At the r2SCAN level, an O atom (bonded to 1 In and 3 Zn; 3.20 Å from the defect) at an O vacancy (charge 0; the missing O was bonded to 2 In and 2 Zn; nearest metals Zn at 1.6 Å, Zn at 1.8 Å, In at 1.8 Å, In at 2.5 Å and Zn at 3.7 Å) in In-Ga-Zn oxide (amorphous, 3:1:1 metal atomic ratio) (remark: such values missed their lab check; a learned potential made the glass) shows a quadrupole coupling C_Q of ¹⁷O of -1.33 MHz and a field-gradient asymmetry η of 0.51.
At the r2SCAN level, an O atom (bonded to 2 Ga and 1 Zn; 3.07 Å from the defect) at an O vacancy (charge 0; the missing O was bonded to 3 Ga; nearest metals Ga at 2.2 Å, Ga at 2.3 Å, Ga at 2.3 Å, Zn at 2.8 Å and Ga at 3.1 Å) in In-Ga-Zn oxide (amorphous, 1:4:1 metal atomic ratio) (remark: such values missed their lab check; a learned potential made the glass; includes a lasting rearrangement of the glass) shows a quadrupole coupling C_Q of ¹⁷O of 4.97 MHz and a field-gradient asymmetry η of 0.70.
According to HSE06 on r2SCAN geometries, an O atom (bonded to 2 In, 1 Ga and 1 Zn at 1.82 to 2.47 Å) in In-Ga-Zn oxide (amorphous, 2:3:1 metal atomic ratio) (non-defective cell, melt-quench realization 6) (remark: such values missed their lab check; a learned potential made the glass; the sign means little, as η is near 1) has a quadrupole coupling C_Q of ¹⁷O of 2.94 MHz.
According to LAK on r2SCAN geometries, an O atom (bonded to 1 In, 1 Ga and 2 Zn; 3.06 Å from the defect) at an O vacancy (charge 0; the missing O was bonded to 2 In, 1 Ga and 1 Zn; nearest metals Ga at 1.6 Å, In at 1.9 Å, Zn at 2.3 Å, In at 2.7 Å and Ga at 3.0 Å) in In-Ga-Zn oxide (amorphous, 1:1:2 metal atomic ratio) (remark: such values missed their lab check; a learned potential made the glass; includes a lasting rearrangement of the glass) has a quadrupole coupling C_Q of ¹⁷O of 2.98 MHz.